Computed values

ZrMn2Cd3 in P4/mmm was studied in MACE-MPA-0 (machine-learned potential) (remark: doubtful: it relaxed to a cell whose proportions differ from the given one's by over 8%), where its bulk elastic modulus equals 79 GPa.
Within PET-OMat-S (machine-learned potential), Cr2HfZr2S8 in C2/m is found to have a bulk elastic modulus of 45 GPa.